Computed values

At the a mean-field microkinetic model on rev-vdW-DF2 (worse than guessing on published processes) level, thermal ALD of Mo on Mo(110) from Mo(CH2CHCH2)Cp(CO)2, then chd (doses: 10 Pa for 2 s then 100 Pa for 10 s, with 5 s purges, chd: 1,3-cyclohexadiene) (remark: this model missed its lab check; the precursor already loosens a ligand as it lands; the model has no sink for the precursor's carbon, so any that stays limits growth; no growth of Mo, with solid C favoured; that may be false, as this functional puts deposition too far uphill) shows a net Mo gain per ALD cycle at a substrate temperature of 100 °C of 0.00 atoms/nm², a net Mo gain per ALD cycle at a substrate temperature of 200 °C of 0.00 atoms/nm², a net Mo gain per ALD cycle at a substrate temperature of 300 °C of 0.00 atoms/nm² and a net Mo gain per ALD cycle at a substrate temperature of 400 °C of 0.00 atoms/nm². At the a mean-field microkinetic model on RPBE//rev-vdW-DF2 (worse than guessing on published processes) level, thermal ALD of MoSi2 on Si-terminated hexagonal MoSi2(10-11) from MoCl4, then SiCl4, then H2 (doses: 10 Pa for 2 s then 100 Pa for 10 s then 100 Pa for 10 s, with 5 s purges) (remark: this model missed its lab check; some by-products' volatility is assumed; saturation is unsure, as dense layers rebuild the surface; no growth of MoSi2; that may be false, as this functional puts deposition too far uphill) shows a net Mo gain per ALD cycle at a substrate temperature of 100 °C of 0.00 atoms/nm², a net Si gain per ALD cycle at a substrate temperature of 100 °C of 0.00 atoms/nm², a net Mo gain per ALD cycle at a substrate temperature of 200 °C of 0.00 atoms/nm² and a net Si gain per ALD cycle at a substrate temperature of 200 °C of 0.00 atoms/nm². According to a mean-field microkinetic model on rev-vdW-DF2 (worse than guessing on published processes), thermal ALD of Mo3Si on Si-terminated Mo3Si(110) from MoF6, then Si2Cl6, then H2 (doses: 10 Pa for 2 s then 100 Pa for 10 s then 100 Pa for 10 s, with 5 s purges) (remark: this model missed its lab check; saturation is unsure, as dense layers rebuild the surface; no growth of Mo3Si; that may be false, as this functional puts deposition too far uphill) has a net Mo gain per ALD cycle at a substrate temperature of 200 °C of 0.00 atoms/nm² and a net Si gain per ALD cycle at a substrate temperature of 200 °C of 0.00 atoms/nm².